crystal & symmetry & case & functional & remark & result & measured \\
\hline
wurtzite InSb & P63mc & (11-20) surface, 4.7 Å film & GGA-PBE & - & ionization potential 4.99 eV & InSb (F-43m): ionisation energy 4.8 eV (sum of gap and electron affinity) \\
HfZrSnSe$_6$ & P312 & nanosheet, thickness of 2 layers & optB88-vdW & doubtful: the gap is so narrow that the bands may be crossed or inverted & theoretical smallest direct gap 0.312 eV & - \\
VTaO$_4$ & F222 & - & GGA-PBEsol & - & magnetic moment 0.32 μB/atom & - \\
YNbO$_4$ (010) & Imm2 & 9.9-Å-thick slab & GGA-PBE & - & ionization potential 6.68 eV & - \\
TaMnSi$_4$ & C2/m & - & GGA-PBE & - & lattice constant a 8.422 Å; lattice constant b 3.221 Å; lattice constant c 6.322 Å; density 7.262 g/cm³; mean distance to the nearest neighbour 2.552 Å; β of the conventional cell 111.8 ° & - \\
ordered Sr$_{0.25}$Ca$_{0.75}$Mg$_2$ & P3m1 & calcium-site yttrium (next to 1 Ca, 12 Mg and 3 Sr), on 1 of 9 sublattice sites & GGA-PBE & - & substitution energy 0.20 eV & - \\
Cd6SeSTe4 & P3 & - & DFT-LDA & - & hole mass (harmonic mean over directions) 0.137 m_e; energy of mixing from Cd3SeTe2 and Cd3STe2 in the P31m structure -0.644 meV/atom & - \\
ordered Hg$_{0.5}$Zn$_{0.5}$Se (10-10) & P6$_3$mc & 3.6-Å-thick slab & HSE & - & ionization potential 5.85 eV & - \\
fluorite-type CoSi$_2$ & - & neutral vacant cobalt site, 24-atom simulation cell & GGA-PBE & - & mean outward shift of the defect site's first shell of neighbours -0.023 Å; largest shift of a host atom 0.023 Å & - \\
MgCdGa$_4$O$_8$ & F-43m & - & GFN1-xTB (tight binding) & - & bulk modulus 92 GPa & - \\
ordered Cs$_{0.5}$Rb$_{0.5}$Sb$_{2}$S$_{4}$ & P1, #1 & - & HSE06@PBE & - & theoretical band gap 2.16 eV & - \\
Cs$_2$Mg$_2$Br$_3$I$_3$ & Pm & - & GGA-PBEsol & - & volume 36.2 Å³/atom & - \\